{"compound": "GaY3N4", "space_group": "P3m1", "method": "vdW-DF-cx", "remark": "doubtful: it relaxed to a cell whose proportions differ from the given one's by over 8%", "heat of formation [eV/atom]": -1.55}
{"compound": "VTi₂Hf₂N₅", "space_group": "I4/mmm", "method": "LAK", "remark": "doubtful: it includes the strain energy of another functional's geometry", "heat of formation [eV/atom]": -1.62}
{"compound": "Ru₃CoSi₈", "space_group": "Cmmm", "method": "DFT-r2SCAN", "remark": "doubtful: it includes the strain energy of another functional's geometry", "heat of formation [eV/atom]": -0.29}
{"compound": "SnSi₉", "space_group": "I4̄", "method": "PET-OMat-S (machine-learned potential)", "heat of formation [eV/atom]": 0.04}
{"compound": "SiSn", "space_group": "P3̄m1", "method": "DFT-r2SCAN", "remark": "doubtful: it includes the strain energy of another functional's geometry", "heat of formation [eV/atom]": 0.27}
{"compound": "Sn₂HfO₆", "space_group": "P3̄m1", "method": "DFT-PBEsol", "heat of formation [eV/atom]": -2.24}
{"compound": "VTa₃C₄", "space_group": "C2/m", "method": "PET-OMat-S (machine-learned potential)", "heat of formation [eV/atom]": -0.58}
{"compound": "NiPtCo", "space_group": "P3m1", "method": "DFT-PBE", "remark": "doubtful: it includes the strain energy of another functional's geometry", "heat of formation [eV/atom]": 0.02}
{"compound": "SnCa₂O₄", "space_group": "P2₁/c", "method": "RPBE", "remark": "doubtful: it includes the strain energy of another functional's geometry", "heat of formation [eV/atom]": -2.19}
{"compound": "SiC", "space_group": "P6̄m2", "method": "DFT-PBEsol", "heat of formation [eV/atom]": 0.96, "measured": "SiC (phase not stated): formation enthalpy = -15 kcal/mol (298 K)"}
{"compound": "Si3CGe2", "space_group": "Cm", "method": "DFT-r2SCAN", "heat of formation [eV/atom]": 0.23}
{"compound": "Ni₃Pd", "space_group": "Cmmm", "method": "LAK", "remark": "doubtful: it includes the strain energy of another functional's geometry", "heat of formation [eV/atom]": 0.07}